First-principles data

Ca4ZnSi7 in No. 42 was studied in DFT-r2SCAN, where its r2SCAN Fermi-surface spread of the superconducting gap Δk, including any spin-orbit correction equals 56 %, its intrinsic London penetration depth from r²SCAN, with any correction for spin-orbit coupling equals 65 nm, its intrinsic coherence length ξ0 (r²SCAN, SOC-corrected where applicable) equals 47 nm, its electron–phonon coupling constant times mean square phonon energy (r2SCAN, including any spin–orbit correction) equals 408 meV² and its logarithmic average phonon frequency ω_log in r2SCAN, including any spin-orbit correction equals 13.4 meV.

Within DFT-r2SCAN, alpha-Zr in P63/mmc is found to have a r2SCAN Fermi-surface spread of the superconducting gap Δk, including any spin-orbit correction of 35 %, an intrinsic London penetration depth from r²SCAN, with any correction for spin-orbit coupling of 60 nm, a clean-limit coherence length of 298 nm, an electron–phonon coupling constant times mean square phonon energy (r2SCAN, including any spin–orbit correction) of 114 meV² and a logarithmic average phonon frequency ω_log in r2SCAN, including any spin-orbit correction of 12.5 meV.

Within DFT-r2SCAN, NiP3 in No. 204 is found to have a r2SCAN Fermi-surface spread of the superconducting gap Δk, including any spin-orbit correction of 35 %, an intrinsic London penetration depth from r²SCAN, with any correction for spin-orbit coupling of 91 nm, a clean-limit coherence length of 53 nm, an electron–phonon coupling constant times mean square phonon energy (r2SCAN, including any spin–orbit correction) of 883 meV² and a logarithmic average phonon frequency ω_log in r2SCAN, including any spin-orbit correction of 34.8 meV.

Within DFT-r2SCAN, Ti3NbN4 in No. 160 is found to have a r2SCAN Fermi-surface spread of the superconducting gap Δk, including any spin-orbit correction of 37 %, an intrinsic London penetration depth from r²SCAN, with any correction for spin-orbit coupling of 73 nm, an intrinsic coherence length ξ0 (r²SCAN, SOC-corrected where applicable) of 83 nm, an electron–phonon coupling constant times mean square phonon energy (r2SCAN, including any spin–orbit correction) of 977 meV² and a logarithmic average phonon frequency ω_log in r2SCAN, including any spin-orbit correction of 36.4 meV.

Within DFT-r2SCAN, InTi3N2 in No. 194 is found to have a r2SCAN Fermi-surface spread of the superconducting gap Δk, including any spin-orbit correction of 46 %, an intrinsic London penetration depth from r²SCAN, with any correction for spin-orbit coupling of 90 nm, an intrinsic coherence length ξ0 (r²SCAN, SOC-corrected where applicable) of 29 nm, an electron–phonon coupling constant times mean square phonon energy (r2SCAN, including any spin–orbit correction) of 1093 meV² and a logarithmic average phonon frequency ω_log in r2SCAN, including any spin-orbit correction of 32.6 meV.

ScTi4N5 in No. 12 was studied in DFT-r2SCAN, where its r2SCAN Fermi-surface spread of the superconducting gap Δk, including any spin-orbit correction equals 51 %, its intrinsic London penetration depth from r²SCAN, with any correction for spin-orbit coupling equals 47 nm, its intrinsic coherence length ξ0 (r²SCAN, SOC-corrected where applicable) equals 79 nm, its electron–phonon coupling constant times mean square phonon energy (r2SCAN, including any spin–orbit correction) equals 1057 meV² and its logarithmic average phonon frequency ω_log in r2SCAN, including any spin-orbit correction equals 33.4 meV.

Within DFT-r2SCAN, CaC6 in R-3m is found to have a r2SCAN Fermi-surface spread of the superconducting gap Δk, including any spin-orbit correction of 62 %, an intrinsic London penetration depth from r²SCAN, with any correction for spin-orbit coupling of 44 nm, an intrinsic coherence length ξ0 (r²SCAN, SOC-corrected where applicable) of 46 nm, an electron–phonon coupling constant times mean square phonon energy (r2SCAN, including any spin–orbit correction) of 4679 meV², a logarithmic average phonon frequency ω_log in r2SCAN, including any spin-orbit correction of 32.4 meV and a pair-breaking current density in the absence of defects of 113 MA/cm².

Within DFT-r2SCAN, rock-salt InAs is found to have a r2SCAN Fermi-surface spread of the superconducting gap Δk, including any spin-orbit correction of 55 %, an intrinsic London penetration depth from r²SCAN, with any correction for spin-orbit coupling of 42 nm, an intrinsic coherence length ξ0 (r²SCAN, SOC-corrected where applicable) of 60 nm, an electron–phonon coupling constant times mean square phonon energy (r2SCAN, including any spin–orbit correction) of 147 meV², a logarithmic average phonon frequency ω_log in r2SCAN, including any spin-orbit correction of 9.7 meV and a pair-breaking current density in the absence of defects of 94 MA/cm².

Within DFT-r2SCAN, Zr3Al3C in No. 227 is found to have a r2SCAN Fermi-surface spread of the superconducting gap Δk, including any spin-orbit correction of 29 %, an intrinsic London penetration depth from r²SCAN, with any correction for spin-orbit coupling of 118 nm, a clean-limit coherence length of 29 nm, an electron–phonon coupling constant times mean square phonon energy (r2SCAN, including any spin–orbit correction) of 513 meV² and a logarithmic average phonon frequency ω_log in r2SCAN, including any spin-orbit correction of 21.5 meV.

Zr3ON in No. 148 was studied in DFT-r2SCAN, where its r2SCAN Fermi-surface spread of the superconducting gap Δk, including any spin-orbit correction equals 28 %, its intrinsic London penetration depth from r²SCAN, with any correction for spin-orbit coupling equals 85 nm, its intrinsic coherence length ξ0 (r²SCAN, SOC-corrected where applicable) equals 46 nm, its electron–phonon coupling constant times mean square phonon energy (r2SCAN, including any spin–orbit correction) equals 680 meV², its logarithmic average phonon frequency ω_log in r2SCAN, including any spin-orbit correction equals 25.7 meV and its pair-breaking current density in the absence of defects equals 30 MA/cm².

Within DFT-r2SCAN, YSc2Zr2N5 in No. 160 is found to have a r2SCAN Fermi-surface spread of the superconducting gap Δk, including any spin-orbit correction of 35 %, an intrinsic London penetration depth from r²SCAN, with any correction for spin-orbit coupling of 45 nm, an intrinsic coherence length ξ0 (r²SCAN, SOC-corrected where applicable) of 615 nm, an electron–phonon coupling constant times mean square phonon energy (r2SCAN, including any spin–orbit correction) of 905 meV² and an Allen–Dynes logarithmic average frequency of 39.4 meV.

Within DFT-r2SCAN, ZrNb2C3 in No. 12 is found to have a r2SCAN Fermi-surface spread of the superconducting gap Δk, including any spin-orbit correction of 24 %, an intrinsic London penetration depth from r²SCAN, with any correction for spin-orbit coupling of 49 nm, an intrinsic coherence length ξ0 (r²SCAN, SOC-corrected where applicable) of 60 nm, an electron–phonon coupling constant times mean square phonon energy (r2SCAN, including any spin–orbit correction) of 1263 meV² and a logarithmic average phonon frequency ω_log in r2SCAN, including any spin-orbit correction of 28.6 meV.

YB in No. 166 was studied in DFT-r2SCAN, where its r2SCAN Fermi-surface spread of the superconducting gap Δk, including any spin-orbit correction equals 88 %, its intrinsic London penetration depth from r²SCAN, with any correction for spin-orbit coupling equals 61 nm, its intrinsic coherence length ξ0 (r²SCAN, SOC-corrected where applicable) equals 68 nm, its electron–phonon coupling constant times mean square phonon energy (r2SCAN, including any spin–orbit correction) equals 552 meV² and its logarithmic average phonon frequency ω_log in r2SCAN, including any spin-orbit correction equals 19.8 meV.

Ti2Nb2C3Cl2 in R-3m was studied in DFT-r2SCAN, where its r2SCAN Fermi-surface spread of the superconducting gap Δk, including any spin-orbit correction equals 30 %, its intrinsic London penetration depth from r²SCAN, with any correction for spin-orbit coupling equals 73 nm, its intrinsic coherence length ξ0 (r²SCAN, SOC-corrected where applicable) equals 32 nm, its electron–phonon coupling constant times mean square phonon energy (r2SCAN, including any spin–orbit correction) equals 933 meV² and its logarithmic average phonon frequency ω_log in r2SCAN, including any spin-orbit correction equals 22.9 meV.

Within DFT-r2SCAN, AlB2-type NbB2 in P6/mmm is found to have a r2SCAN Fermi-surface spread of the superconducting gap Δk, including any spin-orbit correction of 50 %, an intrinsic London penetration depth from r²SCAN, with any correction for spin-orbit coupling of 31 nm, an intrinsic coherence length ξ0 (r²SCAN, SOC-corrected where applicable) of 53 nm, an electron–phonon coupling constant times mean square phonon energy (r2SCAN, including any spin–orbit correction) of 1533 meV² and a logarithmic average phonon frequency ω_log in r2SCAN, including any spin-orbit correction of 30.1 meV.

Within DFT-r2SCAN, YSi3 in No. 139 is found to have a r2SCAN Fermi-surface spread of the superconducting gap Δk, including any spin-orbit correction of 24 %, an intrinsic London penetration depth from r²SCAN, with any correction for spin-orbit coupling of 60 nm, an intrinsic coherence length ξ0 (r²SCAN, SOC-corrected where applicable) of 139 nm, an electron–phonon coupling constant times mean square phonon energy (r2SCAN, including any spin–orbit correction) of 366 meV² and a logarithmic average phonon frequency ω_log in r2SCAN, including any spin-orbit correction of 19.8 meV.

Pd4Cu2AgH3 in No. 107 was studied in DFT-r2SCAN, where its r2SCAN Fermi-surface spread of the superconducting gap Δk, including any spin-orbit correction equals 174 %, its intrinsic London penetration depth from r²SCAN, with any correction for spin-orbit coupling equals 46 nm, its intrinsic coherence length ξ0 (r²SCAN, SOC-corrected where applicable) equals 130 nm, its electron–phonon coupling constant times mean square phonon energy (r2SCAN, including any spin–orbit correction) equals 961 meV² and its Allen–Dynes logarithmic average frequency equals 25.0 meV.

Within DFT-r2SCAN, Sc3Zr4Tc16Zn in No. 156 is found to have a r2SCAN Fermi-surface spread of the superconducting gap Δk, including any spin-orbit correction of 23 %, an intrinsic London penetration depth from r²SCAN, with any correction for spin-orbit coupling of 110 nm, an intrinsic coherence length ξ0 (r²SCAN, SOC-corrected where applicable) of 11 nm, an electron–phonon coupling constant times mean square phonon energy (r2SCAN, including any spin–orbit correction) of 314 meV² and an Allen–Dynes logarithmic average frequency of 14.0 meV.

Within DFT-r2SCAN, rock-salt ScSe in Fm-3m is found to have a r2SCAN Fermi-surface spread of the superconducting gap Δk, including any spin-orbit correction of 62 %, an intrinsic London penetration depth from r²SCAN, with any correction for spin-orbit coupling of 51 nm, an intrinsic coherence length ξ0 (r²SCAN, SOC-corrected where applicable) of 31 nm, a logarithmic average phonon frequency ω_log in r2SCAN, including any spin-orbit correction of 8.0 meV and a pair-breaking current density in the absence of defects of 123 MA/cm².